We ran PBEsol on Na2LaRuO6 (space group No. 139) and found that its mean density of states in a window of roughly ±0.4 eV centred on E_F is 0.431 states/eV per atom.

When Ti3MoAl2 (space group No. 164) is calculated with PBEsol, the average volume per atom is 15.6 Å³ per atom.

When a slab cut parallel to the (110) plane of Ti2CO (thickness ≈ 8 Å, Ni substituted for the outermost Ti) is calculated with r2SCAN, the electron work function is 5.20 eV.

When substitutional hafnium on the zirconium site in NaZr2AsTe2 (space group No. 166) (on 1 of 8 sublattice sites) is calculated with MS0 (remark: doubtful: it includes the strain energy of another functional's geometry), the substitutional energy is 0.46 eV.